DFT results

Task: estimate the LAK on r2SCAN geometries result for an O atom (bonded to 1 Ga and 2 Zn; 2.81 Å from the defect) at interstitial H (charge +1; as a hydroxyl; nearest metals In at 2.3 Å, Zn at 2.4 Å, Zn at 2.4 Å, Ga at 2.7 Å and In at 2.8 Å) in a-InGaZnO4 (cooling rate 3 K/ps) (remark: such values missed their lab check; a learned potential made the glass; includes a lasting rearrangement of the glass).
Answer: quadrupole coupling C_Q of ¹⁷O 3.30 MHz